DFT results

When GdNi₃Sn₂ (P6/mmm, hexagonal) is calculated with r2SCAN, the formation energy is -0.31 eV per atom. When Ni3In2 (P63/mmc) is calculated with r2SCAN, the formation energy is -0.15 eV per atom. When AsBiO₅Pb (C2/m, monoclinic) is calculated with r2SCAN, the formation energy is -1.42 eV per atom. We ran r2SCAN+D3 on Al₂C₃Lu₂ (R3̄m, rhombohedral) and found that its formation energy is -0.58 eV per atom. We ran r2SCAN on Zr2BS (P63/mmc) and found that its formation energy is -1.38 eV per atom. We ran r2SCAN on Cu₂HfSe₄Zr (P3m1, trigonal) and found that its formation energy is -0.90 eV per atom. When As₂Mn₆Sn₄Zr (P6/mmm, hexagonal) is calculated with r2SCAN, the formation energy is -0.22 eV per atom. When copper(II) sulfide (CuS) (F4̄3m, cubic) is calculated with r2SCAN+rVV10, the formation energy is -0.28 eV per atom. When CuS (hexagonal, P63/mmc) is measured, the formation enthalpy is -53 kJ/mol, or -0.275 eV/atom. We ran r2SCAN on Y2Fe5Ni3B2 (P6mm) and found that its formation energy is -0.29 eV per atom. We ran HSEsol on InMgPTe (Cc, monoclinic) and found that its formation energy is -0.59 eV per atom. We ran r2SCAN+rVV10 on Hg₂P₂Se₆ (P3̄1c, trigonal) and found that its formation energy is -0.17 eV per atom. We ran r2SCAN on Ni₂V (Fd3̄m, cubic) and found that its formation energy is -0.09 eV per atom.